DFT results

Crystal	System	Functional	Remark	Length of the C–N bond [angstrom]	C–C bond length [angstrom]	Vertical distance above the highest heavy atom of the adsorbate-free surface [angstrom]
β-Si3N4(0001) with 6.0 NH2 and 6.0 NH per nm²	C atom (in C4H12NSi; bonded to N and 3 C) of the adsorbed product of the step N-H* + SiH2(NHtBu)2 → N-SiH2(NHtBu)* + tBuNH2, coverage 0.67 per nm²	r2SCAN+rVV10	the product may have lower forms	1.47	1.53	3.5